DFT results

## MnPt (001) on a SmRh (100) substrate
r2SCAN+rVV10 results
work of interfacial separation: 3.79 J m-2
shortest nearest-neighbour distance across the interface: 2.41 Å
contact potential: 0.60 eV